amorphous mixed oxide of indium, gallium and zinc in the atomic proportions 1:4:1, Ga atom (bonded to 5 O; 2.83 Å from the defect) at interstitial H (charge +1; as a hydroxyl; nearest metals Ga at 2.5 Å, Ga at 2.5 Å, Ga at 2.8 Å, Ga at 2.8 Å and In at 3.0 Å) by LAK on r2SCAN geometries (remark: such values missed their lab check; a learned potential made the glass) => quadrupole coupling C_Q of ⁷¹Ga 16.1 MHz
α-cristobalite SiO2(101) with 4.9 single silanols per nm², C atom (bonded to 3 H and O; one of 5 alike) of intact adsorbed Ta(OMe)5, coverage 0.61 per nm² by r2SCAN+rVV10 => shortest bond length C-H 1.09 Å, longest bond length C-H 1.10 Å, bond length C-O 1.40 Å, height above the adsorbate-free surface's top heavy atom 2.4 Å
VAl₃ (space group #139), D022 structure, in shear on (010) along [100], other stresses relaxed by RPBE => true shear stress (at 21% shear strain) 20.4 GPa, true shear stress (at 24.5% shear strain) 20.9 GPa, true shear stress (at 28% shear strain) 20.5 GPa
HfN (space group #225), vacancy-assisted antimony migration, on Hf's site, paired with a vacancy of Hf by optB86b-vdW on r2SCAN geometries (remark: the same calculation in r2SCAN missed its lab check) => activation energy of diffusion at a fixed vacancy concentration 4.30 eV
bare MgO(100), etch step SOCl2(g) → Cl (on 1 Mg) + SOCl (on 2 Mg and 1 O), with the surface's Mg-O parted (SOCl2 breaking its S-Cl bond), 1.41 nm² cell by r2SCAN+rVV10 (remark: charges from the smooth valence density) => Bader charge of the reacting Mg atom at the transition state 1.68 e, Bader charge of the reacting O atom at the transition state -1.33 e, Bader charge of the reacting S atom at the transition state 1.68 e, Bader charge of the reacting Cl atom at the transition state -0.60 e
O interstitial near the amorphous HfO₂/amorphous In₂O₃ interface, 1.4 Å into the amorphous In2O3 from interface 1, bonded to 2 In + 1 O at charge +2, bonded to 4 In at charge -2 by TASK (remark: one site in one model; a metastable level in HSE06; the glass itself may hold the carrier; its depth differs with its charge; the same calculation in HSE06 missed its lab check) => transition level above valence band of amorphous In2O3 (+1/0) 0.15 eV
Ta₂AlC (space group #194), vacancy-assisted hafnium migration, starting from Hf on Al's site and a vacancy of Al, whose lowest pair has Hf moved to Ta's site by PBEsol on r2SCAN geometries (remark: the same calculation in r2SCAN missed its lab check) => activation energy of diffusion at a fixed vacancy concentration 1.13 eV
amorphous In-Zn-O with In:Zn = 1:2, Zn atom (bonded to 5 O; 3.63 Å from the defect) at interstitial H (charge +1; as a hydroxyl; nearest metals Zn at 2.5 Å, In at 2.6 Å, Zn at 2.6 Å, Zn at 2.6 Å and In at 3.0 Å) by HSE06 on r2SCAN geometries (remark: such values missed their lab check; a learned potential made the glass; includes a lasting rearrangement of the glass; the sign means little, as η is near 1) => quadrupole coupling C_Q of ⁶⁷Zn -12.6 MHz
ordered ZnSe₀.₂₅S₀.₇₅ (space group #215), germanium-for-zinc substitution (Ge_Zn), an ordered alloy by DD-RSH-CAM => transition level above valence band (+2/0) 1.96 eV, transition level below conduction band (+2/0) 1.75 eV
sphalerite (ZnS), migration of the boron interstitial, path: the lowest for long-range travel, charge +3 by DD-r2SCAN (remark: a rival form or path lies close; not checked against measurements) => lowest principal value of the saddle's elastic dipole less the ground state's orientation average (positive if it expands the crystal) -7.2 eV, middle principal value of the saddle's elastic dipole less the ground state's orientation average (positive if it expands the crystal) -4.8 eV, highest principal value of the saddle's elastic dipole less the ground state's orientation average (positive if it expands the crystal) 0.0 eV
parallel bilayer of CdI2-type PbCl2 midway between AbC AbC and AbC BcA stacking, sites lettered from the bottom, anions in capitals by r2SCAN+rVV10 (remark: not checked against measurements) => energy relative to AbC AbC stacking 14.06 meV per unit cell, interlayer spacing between the facing atomic planes 2.921 Å
Ti (space group P63/mmc), (10-11) surface, 15.6 Å slab, relaxed in the 1×1 cell, cut between atomic planes 1.86 Å apart, for the Ti atom 0.40 Å below the outermost atom by r2SCAN (remark: in r2SCAN the structure is unstable, or nearly so, even before it's strained; r2SCAN probably overstates the clean faces' magnetism) => outward displacement from the bulk site -0.13 Å, lateral displacement from the bulk site 0.03 Å, shortest Ti-Ti distance 2.789 Å, atomic magnetic moment 0.41 μB
(Al, Mo) co-doped monoclinic HfO₂ (P21/c) with 12.5% Al and 6.25% Mo on the cation sites, stress-free, one quasi-random Hf26Al4Mo2O64 cell by r2SCAN+rVV10 => effective coordination number of Al 4.9, mean bond length of Al 1.898 Å, effective coordination number of Hf 6.5, mean bond length of Hf 2.112 Å, effective coordination number of Mo 5.2, mean bond length of Mo 1.905 Å
amorphous Ga-Zn-O with Ga:Zn = 1:1, Zn atom (neighbours O at 1.86, 2.02, 2.16 and 2.18 Å; nearest metal Zn at 2.87 Å; 2.42 Å from the defect) at an O vacancy (charge +2; the missing O was bonded to 1 Ga and 2 Zn; nearest metals Zn at 1.9 Å, Ga at 2.4 Å, Zn at 2.4 Å, Ga at 2.7 Å and Zn at 2.8 Å) by r2SCAN (remark: not checked against measurements; a learned potential made the glass; without the cell's charged background, about 0.2 eV higher per unit of positive charge; with the core hole its sign may differ) => initial-state Zn 1s binding-energy shift (relative to its element's mean in the defect-free film) 0.74 eV, initial-state Zn 1s binding-energy shift (relative to the same atom without the defect) 0.80 eV
wurtzite AlN (space group P63mc), W on Al's site, charge 0, spin 3/2, about Cs symmetry, nucleus: N with 3 Al at 1.86 to 1.88 Å and 1 W at 2.18 Å, 2.18 Å from the atom with the most spin by PBEsol on HSE06 geometries (remark: the ground state is unsure) => isotropic ¹⁴N hyperfine coupling a 7.70 MHz, axial ¹⁴N hyperfine coupling b (A∥ = a + 2b) 0.56 MHz, quadrupole coupling eQVzz/h of ¹⁴N 0.30 MHz, net spin on the atom (in its Voronoi cell) 0.163 electrons
Ir(111) + 1/4 ML O (fcc hollows, 2×2), band of the C-C stretch of CH bonded to two C and Ru (the lower in wavenumber of 2 such; one mode per cell) at the reacting site after the step RuCp2 → Ru(C5H5)* + C5H5*, 1.0 nm² cell by PBEsol (remark: such values missed their lab check in r2SCAN+rVV10; the product may have lower forms) => harmonic wavenumber 1113 cm-1
amorphous mixed oxide of indium, gallium and zinc in the atomic proportions 2:1:2, O atom (bonded to 2 In, 1 Ga and 1 Zn; 3.61 Å from the defect) at interstitial H (charge +1; as a hydroxyl; nearest metals In at 2.6 Å, Zn at 2.7 Å, In at 2.7 Å, Ga at 2.7 Å and In at 3.0 Å) by HSE06 on r2SCAN geometries (remark: such values missed their lab check; a learned potential made the glass) => quadrupole coupling C_Q of ¹⁷O -3.44 MHz
elementary step *HI → *H + *I on the Si-terminated (111) surface of CoSi₂ by rev-vdW-DF2 (remark: not checked against measurements) => reaction energy (each species adsorbed separately) -1.45 eV
O-deficient site (V_O) with added H close to the a-HfO₂/a-Al₂O₃ interface, 0.9 Å into the amorphous HfO2 from interface 1 by HISS (remark: one site in one model; shallow levels aren't counted; the passivant doesn't stay bonded at the defect; includes a wider rearrangement of the stack; its depth differs with its charge) => stable charge with the Fermi level at the VBM of amorphous HfO2 3 e, stable charge with the Fermi level at the CBM of amorphous HfO2 -1 e
γ-InSe (R3m) with Zn on 2% of the In sites (3.4×10²⁰ cm⁻³), bulk layered crystal, periodic array of neutral dopants, site beside 3 Se and 1 In (in its layer's lower half, along z), at the undoped r2SCAN+rVV10 lattice, a competing form, moved to the site beside 3 Se and 1 In (in its layer's upper half, along z), site symmetry 3m by r2SCAN+rVV10 (remark: not checked against measurements) => energy relative to the preferred form with site symmetry 3m 0.01 eV, mean nearest-neighbor distance of Zn 2.520 Å, shortest nearest-neighbor distance of Zn 2.481 Å, longest nearest-neighbor distance of Zn 2.638 Å, displacement of Zn from the lattice site 0.13 Å
oxygen interstitial (O_i) in a-InGaZnO₄ quenched at a rate of 270 K/ps, at a site where it rests at charge 0 as a peroxide ion, with O bonded to Ga at 2.05 Å, and O bonded to Zn at 1.98 Å, In at 2.28 Å, In at 2.29 Å by HISS (remark: a learned potential made the glass; not checked against measurements, and a related check on crystals missed; a single hole may be bound too weakly; one site in one model; includes a lasting rearrangement of the glass; a lower form of another sort isn't counted) => effective correlation energy U -0.50 eV
vapor-phase oxidative addition (OA) step Ni(CO)₃ + HBr → NiHBr(CO)₃ by PBE0-D3(BJ)//ωB97X-D3(BJ) (remark: the same calculation in ωB97M-V missed its lab check on transition metals' reaction enthalpies) => reaction enthalpy at 298 K 0.8 kJ/mol
In₂O₃ in the amorphous phase, O atom (bonded to 4 In; 3.71 Å from the defect) at an O vacancy holding one H (charge -1; as H on metal; the missing O was bonded to 3 In; nearest metals In at 1.7 Å, In at 1.9 Å, In at 2.2 Å, In at 3.3 Å and In at 3.7 Å) by r2SCAN (remark: not checked against measurements; a learned potential made the glass; the structure isn't a minimum in HSE06; it may ionize in a larger cell; metals trap two of the electrons, and in HSE06 such forms are almost never as stable as charge +1; without the cell's charged background, about 0.2 eV higher per unit of positive charge; with the core hole its sign may differ) => initial-state O 1s binding-energy shift (relative to its element's mean in the defect-free film) 0.41 eV, initial-state O 1s binding-energy shift (relative to the same atom without the defect) 0.09 eV
h-BN, silicon-for-boron substitution adjacent to a beryllium-for-boron substitution (Si_B–Be_B), at the measured lattice, charge +1, spin 1/2, about C1 symmetry, nucleus: Be with 3 N at 1.55 to 1.58 Å, part of the defect, 1.58 Å from the atom with the most spin by PBEsol on HSE06 geometries => isotropic ⁹Be hyperfine coupling a 2.17 MHz, axial ⁹Be hyperfine coupling b (A∥ = a + 2b) -0.58 MHz, quadrupole coupling eQVzz/h of ⁹Be 2.33 MHz, net spin on the atom (in its Voronoi cell) 0.000 electrons